r2SCAN run on LaAuGa6 in P4/mmm, -3% biaxial strain parallel to (001) finished: strain component in the direction normal to (001) = 3.166 %
r2SCAN run on sigma-phase Ta2Al, -2.4% biaxial strain parallel to (001) finished: strain component in the direction normal to (001) = 1.657 %